r²SCAN gives Rh5Si3 (space group Pbam, No. 55) (after r2SCAN structural relaxation, unit cell with c < a < b) a ballistic conductance per unit area across the (001) plane of 0.438 ×10¹⁵ S/m², a ballistic conductance per unit area across the (100) plane of 0.441 ×10¹⁵ S/m², a ballistic conductance per unit area across the (010) plane of 0.319 ×10¹⁵ S/m², a ballistic conductance per unit area across the (110) plane of 0.410 ×10¹⁵ S/m², a ballistic conductance per unit area across the (101) plane of 0.435 ×10¹⁵ S/m² and a ballistic conductance per unit area across the (011) plane of 0.430 ×10¹⁵ S/m². RPBE//r²SCAN+rVV10 gives the reaction 1/2 O2(g) → O(surface) on O/Al(111) with 7.3 O atoms nm⁻² adsorbed on the originally clean surface (0.83 nm^2 surface supercell) (remark: r2SCAN+rVV10 missed its lab check) an avg. reaction energy, zero to current coverage of -4.11 eV and a coverage-averaged reaction energy, 4.8 nm⁻² → this coverage of -4.21 eV. transition-state theory on r²SCAN+rVV10 gives the reaction [C4H7O]* + HfCp(NMe2)3 → NMe2* + [C4H7O]Hf(C5H5)(NMe2)2* (HfCp(NMe2)3 = (cyclopentadienyl)tris(dimethylamido)hafnium) at a full inhibitor layer of butanal (bound by butanal → C4H7O* + ½ H2; 4.0 per nm²) on bare W(110) (1.48 nm² cell, gas at 10 Pa) (remark: not checked against measurements; from a constrained structure, not a true saddle; with estimated vibrations) a log₁₀ of the Arrhenius prefactor for the surface reaction starting from the adsorbed state, in s⁻¹, at 250 °C of 8.2 and a log10[k(250 °C)/s⁻¹] for the adsorbed precursor state reacting of -33.1. r²SCAN predicts that Si3Ge (P-4m2) with Sb on 12.5% of the Ge sites (1.5×10²¹ cm⁻³) (ordered alloy, periodic array of neutral dopants, at the undoped r2SCAN lattice, no spin-orbit coupling) (remark: the same calculation in HSE06 missed its lab check) has a computed ΔE_g on doping (host-like band edges) of -0.123 eV. PBE0-D3(BJ) gives the gas-phase reaction CH3CH(CH3)OH → CH3C(CH3)OH + H (remark: not checked against measurements) a ΔH_r(T = 298 K) of 369.7 kJ/mol and a reaction entropy ΔS at T = 298 K and p = 1 bar of 124 J/(mol K). r²SCAN+rVV10 gives a vacuum-separated Hf0.5Zr0.5O2 (101) slab containing 8 cation planes and constructed from the non-centrosymmetric orthorhombic structure (space group Pca2_1) (polar axis c, Hf and Zr in alternate planes, at -1.5% biaxial strain, with 1 × (OH⁻ added on the positive face and H⁺ added on the negative face) per 36 Å² cell) (remark: not checked against measurements) a Δd_1,2/d_bulk (cation layers counted from the positive-polarization face) of -8.7 %, a Δd_2,3/d_bulk (cation layers counted from the positive-polarization face) of -0.1 %, a Δd_3,4/d_bulk (cation layers counted from the positive-polarization face) of 0.0 %, a Δd_4,5/d_bulk (cation layers counted from the positive-polarization face) of 0.2 %, a Δd_5,6/d_bulk (cation layers counted from the positive-polarization face) of -1.7 % and a Δd_6,7/d_bulk (cation layers counted from the positive-polarization face) of 4.3 %. r²SCAN gives a Ga atom (with a share of the trapped electrons; neighbours O at 1.83, 1.90 and 1.95 Å; nearest metal Zn at 2.44 Å; 2.75 Å from the defect) at an O vacancy holding one H (charge -1; as H on metal; the missing O was bonded to 2 Ga and 1 Zn; nearest metals Ga at 1.8 Å, Zn at 1.9 Å, Ga at 2.7 Å, Ga at 3.1 Å and Ga at 3.4 Å) in a-In–Ga–Zn–O with cation ratio In:Ga:Zn = 1:1:4 (remark: not checked against measurements; a learned potential made the glass; it may ionize in a larger cell; metals trap two of the electrons, and in HSE06 such forms are almost never as stable as charge +1; without the cell's charged background, about 0.2 eV higher per unit of positive charge; with the core hole its sign may differ) an initial-state gallium 1s core-electron binding energy minus its mean value in the film without defects of -0.28 eV and a Ga 1s binding energy shift without final-state effects, relative to the same atom in the absence of the defect of -0.12 eV. optB88-vdW//r²SCAN+rVV10 gives the reaction O-H* + HfCp(NMe2)3 → O-Hf(C5H5)(NMe2)2* + HNMe2 (HfCp(NMe2)3 = (cyclopentadienyl)tris(dimethylamido)hafnium) at a full inhibitor layer of HCOOH (bound by HCOOH + OH* → CHO2* + H2O; 6.7 per nm²), less one molecule per cell, on a-HfO2 with an OH site density of 6.7 sites/nm² (simulation cell cross-section 1.19 nm²) (remark: not checked against measurements; a lower path may exist; a surface atom is drawn up, over an unknown barrier; one patch of a glass that a learned potential made; other bonds change too; the top may be a constrained point on the way into the layer) an E_TS relative to the separated reactants of 0.90 eV and a ΔE_TS = E_TS(with inhibitor) − E_TS(without inhibitor), best site on each surface of 2.63 eV. PBE0-D3(BJ)/SMD//B3LYP-D4 predicts that H2O + Ge(OH)(GeH3)(SiH3)2 → GeH4 + Ge(OH)2(SiH3)2 (in water) (in pure water, 1 M undissociated molecules, continuum solvation only) (remark: checked against only a few measurements) has a free energy of reaction ΔG_r (T = 25 °C) of 5.2 kJ/mol. r²SCAN with semicore states gives a Ga atom (bonded to 4 O at 1.83 to 1.93 Å) in low-density a-InGaZnO4 (ρ = 4.75 g/cm³) (defect-free, melt-quenched sample 3) (remark: such values missed their lab check; a learned potential made the glass; the sign means little, as η is near 1) a NQCC C_Q for Ga-71 of 24.7 MHz. PBE0-D3(BJ)//ωB97X-D3(BJ) predicts that the gas-phase dissociative ionization e⁻ + MoF4Cl → MoF3Cl + F⁺ + 2 e⁻ (remark: not checked against measurements) has a thermodynamic threshold (T = 0 K) of 21.20 eV. r²SCAN predicts that an O atom (of a hydroxyl; neighbours Zn at 2.01 Å (which has 4 O), In at 2.22 Å (6 O), In at 2.37 Å (7 O); H at 0.967 Å; 0.97 Å from the defect) at interstitial H (charge +1; as a hydroxyl; nearest metals Zn at 2.3 Å, In at 2.6 Å, In at 2.7 Å, In at 2.9 Å and In at 2.9 Å) in a-In–Ga–Zn–O with cation ratio In:Ga:Zn = 2:1:1 (remark: such values missed their lab check; a learned potential made the glass) has a ¹⁷O NMR quadrupolar coupling parameter C_Q of -6.95 MHz and a η_Q of 0.39. RPBE//rev-vdW-DF2 predicts that the reaction RuO2* → RuO* + O* on Ru/Si-terminated CsCl-type RuSi(110) (remark: this method puts whole depositions too far uphill; the surface itself rearranges) has a reaction energy E_rxn, non-interacting separate adsorbates of 0.39 eV. r²SCAN gives Pd3Ca2Sb4 (space group I4/mmm, No. 139) (after r2SCAN structural relaxation) a ballistic conductance per unit area across the (001) plane of 0.126 ×10¹⁵ S/m², a ballistic conductance per unit area across the (100) plane of 0.431 ×10¹⁵ S/m², a ballistic conductance per unit area across the (110) plane of 0.469 ×10¹⁵ S/m², a ballistic conductance per unit area across the (101) plane of 0.430 ×10¹⁵ S/m² and a ballistic conductance per unit area across the (111) plane of 0.468 ×10¹⁵ S/m². r²SCAN+rVV10 predicts that wurtzite GaN with Zn on 4.17% of the cation sites and Sn on 4.17% of the cation sites (stress-free, one quasi-random Ga44Zn2Sn2N48 cell) has a mean in-plane Born effective charge of N (plane normal to c) of -2.64 e and a mean Z*_zz of N (z ∥ c) of -2.78 e. RPBE//rev-vdW-DF2 predicts that the reaction SiF(CH3)2* → Si(CH3)2* + F* on Mo(110) (remark: not checked against measurements) has a reaction energy E_rxn, non-interacting separate adsorbates of 0.13 eV.